With scalar-relativistic r2SCAN, we obtain for an isolated system of one neutral ruthenium atom and one neutral rhenium atom (lowest state found, positive when the dipole vector (− to +) points toward Re) a dipole moment at R = 1.4 Å of -0.04 D, a dipole moment at R = 1.5 Å of 0.31 D, a dipole moment at R = 1.6 Å of 0.62 D, a dipole moment at R = 1.8 Å of 0.92 D and a dipole moment at R = 2 Å of 0.51 D.
With ωB97M-V without VV10//ωB97X-D3(BJ), we obtain for gaseous TeCl(OMe) (name: chloro(methoxo)tellurium) an electric dipole moment of 1.89 D.
Calculations on gaseous Hf(OSiH3)(CH3)2Cp with ωB97X-D3(BJ) yield an electric dipole moment of 1.68 D.
Calculations on gaseous AuMe(NCMe) (NCMe: acetonitrile) with PBE0-D3(BJ) yield a molecular dipole moment of 7.89 D, an E(HOMO) of -6.25 eV, a calculated H-L gap of 5.53 eV, a zero-point vibrational correction of 217.5 kJ/mol, an entropy at 298 K and standard pressure of 366 J/(mol K) and a wavenumber of the strongest IR-active mode in the harmonic approximation of 3029 cm-1.
Calculations on gaseous ZnMe(NHMe) with PBE0-D3(BJ) yield a molecular dipole moment of 0.23 D, an E(HOMO) of -5.90 eV, a calculated H-L gap of 5.51 eV, a zero-point vibrational correction of 232.3 kJ/mol, an entropy at 298 K and standard pressure of 358 J/(mol K) and a wavenumber of the strongest IR-active mode in the harmonic approximation of 2982 cm-1.
Calculations on an isolated pair of neutral Br and Rb atoms (lowest electronic state found, positive if the Rb end is positive) with scalar-relativistic r2SCAN yield a dipole moment at R = 2.2 Å of 6.48 D and a dipole moment at R = 2.4 Å of 7.73 D.
Calculations on gaseous Y(OSiMe3)3 with PBE0-D3(BJ) yield a molecular dipole moment of 0.49 D, an E(HOMO) of -7.59 eV, a calculated H-L gap of 5.88 eV, a zero-point vibrational correction of 902.3 kJ/mol, an entropy at 298 K and standard pressure of 827 J/(mol K) and a wavenumber of the strongest IR-active mode in the harmonic approximation of 958 cm-1.
With scalar-relativistic r2SCAN, we obtain for an isolated system of one neutral titanium atom and one neutral germanium atom (lowest state found, positive when the dipole vector (− to +) points toward Ge) a dipole moment at R = 0.25 Å of -1.09 D, a dipole moment at R = 0.3 Å of -2.08 D, a dipole moment at R = 0.35 Å of -2.56 D, a dipole moment at R = 0.4 Å of -3.98 D, a dipole moment at R = 0.45 Å of -4.14 D and a dipole moment at R = 0.5 Å of -3.29 D.
With ωB97X-D3(BJ), we obtain for gaseous Ni(HCOO)Cl an electric dipole moment of 2.86 D.
With ωB97M-V without VV10//ωB97X-D3(BJ), we obtain for gaseous WOF4 (name: tetrafluorooxotungsten) an electric dipole moment of 0.37 D.
With PBE0-D3(BJ), we obtain for gaseous GeBr a molecular dipole moment of 1.57 D, an E(HOMO) of -5.19 eV, a calculated H-L gap of 2.01 eV, a zero-point vibrational correction of 1.8 kJ/mol, an entropy at 298 K and standard pressure of 257 J/(mol K) and a wavenumber of the strongest IR-active mode in the harmonic approximation of 293 cm-1.
Calculations on gaseous LuO (name: lutetium monoxide) with ωB97M-V without VV10//ωB97X-D3(BJ) yield an electric dipole moment of 5.60 D.
Calculations on gaseous Nb(O)H (name: hydridooxoniobium) with ωB97M-V without VV10//ωB97X-D3(BJ) yield an electric dipole moment of 4.62 D.
Calculations on an isolated system of one neutral carbon atom and one neutral bromine atom (lowest state found, positive when the dipole vector (− to +) points toward Br) with scalar-relativistic r2SCAN yield a dipole moment at R = 0.9 Å of 2.20 D, a dipole moment at R = 1 Å of 2.66 D, a dipole moment at R = 1.1 Å of 2.99 D, a dipole moment at R = 1.2 Å of 3.19 D, a dipole moment at R = 1.3 Å of 3.23 D and a dipole moment at R = 1.4 Å of 3.11 D.
With rev-vdW-DF2, we obtain for gaseous In(C5H7O3)3 (C5H7O3 has SMILES COC(=O)C=C(C)[O-]) (from the crystal with space group P-1, 2 formula units per primitive cell, hypothetical packing copied from the Al analogue) an electric dipole moment of 2.86 D and a mean In–O bond distance of 2.163 Å.
With ωB97X-D3(BJ), we obtain for gaseous Ta((CH3)3CNH)(N(CH3)2)3(NH2NH) an electric dipole moment of 2.02 D.
Calculations on an isolated pair of neutral Mg and Au atoms (lowest electronic state found, positive if the Au end is positive) with scalar-relativistic r2SCAN yield a dipole moment at R = 2 Å of -1.08 D and a dipole moment at R = 2.2 Å of -1.52 D.
Calculations on gaseous [SnH2]2 with PBE0-D3(BJ) yield a molecular dipole moment of 0.00 D, an E(HOMO) of -6.34 eV, a calculated H-L gap of 3.81 eV, a zero-point vibrational correction of 66.0 kJ/mol, an entropy at 298 K and standard pressure of 310 J/(mol K) and a wavenumber of the strongest IR-active mode in the harmonic approximation of 1248 cm-1.
With scalar-relativistic r2SCAN, we obtain for an isolated system of one neutral arsenic atom and one neutral lead atom (lowest state found, positive when the dipole vector (− to +) points toward Pb) a dipole moment at R = 1.4 Å of 0.41 D, a dipole moment at R = 1.5 Å of 0.61 D, a dipole moment at R = 1.6 Å of 0.81 D, a dipole moment at R = 1.8 Å of 1.24 D, a dipole moment at R = 2 Å of 1.69 D and a dipole moment at R = 2.2 Å of 2.16 D.
With ωB97M-V without VV10//ωB97X-D3(BJ), we obtain for gaseous InMe(iPr) (name: isopropyl(methyl)indium) an electric dipole moment of 0.40 D.
With scalar-relativistic r2SCAN, we obtain for an isolated system of one neutral oxygen atom and one neutral lead atom (lowest state found, positive when the dipole vector (− to +) points toward Pb) a dipole moment at R = 0.2 Å of -2.83 D, a dipole moment at R = 0.25 Å of -2.09 D, a dipole moment at R = 0.3 Å of -3.51 D, a dipole moment at R = 0.35 Å of -3.91 D, a dipole moment at R = 0.4 Å of 1.47 D and a dipole moment at R = 0.45 Å of 1.66 D.
With PBE0-D3(BJ), we obtain for gaseous [Pb(OH)2]2 a molecular dipole moment of 3.32 D, an E(HOMO) of -7.24 eV, a calculated H-L gap of 5.85 eV, a zero-point vibrational correction of 140.8 kJ/mol, an entropy at 298 K and standard pressure of 437 J/(mol K) and a wavenumber of the strongest IR-active mode in the harmonic approximation of 456 cm-1.
Calculations on gaseous CrO2(OH) (name: hydroxodioxochromium) with ωB97M-V without VV10//ωB97X-D3(BJ) yield an electric dipole moment of 2.72 D.
Calculations on an isolated pair of neutral Na and Br atoms (lowest electronic state found, positive if the Br end is positive) with scalar-relativistic r2SCAN yield a dipole moment at R = 0.5 Å of 2.89 D, a dipole moment at R = 0.6 Å of 2.47 D, a dipole moment at R = 0.7 Å of 1.33 D, a dipole moment at R = 0.8 Å of 0.40 D, a dipole moment at R = 0.9 Å of -0.21 D and a dipole moment at R = 1 Å of -0.69 D.